r²SCAN ΔSCF on r²SCAN+rVV10 geometries gives a C atom (in C6H17HfN2; bonded to 3 H and C; one of 2 alike) of the adsorbed product of the step O-Hf(NEtMe)3* + H2 → O-HfH(NEtMe)2* + HNEtMe (earlier: Hf(NEtMe)4 binds at O-H and loses NEtMe as HNEtMe) on α-cristobalite SiO2(101) with 4.9 single silanols per nm² (coverage 0.61 per nm²) (remark: not checked against measurements; the product may have lower forms) a core-level C 1s binding-energy shift (relative to C bonded to 3 H and C in gaseous Hf(NEtMe)4) of -0.36 eV, an initial-state part of the C 1s shift (relative to C bonded to 3 H and C in gaseous Hf(NEtMe)4) of 0.23 eV and a final-state (screening) part of the C 1s shift (relative to C bonded to 3 H and C in gaseous Hf(NEtMe)4) of -0.59 eV.